According to r2SCAN, a tin atom occupying a selenium lattice site in chalcopyrite AlCuSe₂ (1-in-16 replacement) (remark: doubtful) has a net spin moment of the cell of 0.222 μB and a largest spin moment on one atom of 0.043 μB. According to HISS, PtNaCsAs₂ (Cmcm) has a computed smallest direct gap of 1.854 eV.